Calculated properties

* InScSiGeO7 (P1, #1): PBEsol (remark: doubtful: the cell and its end members may not have kept one structure) energy of mixing from ScInSi2O7 and ScInGe2O7 in the C2 structure 4.738 meV/atom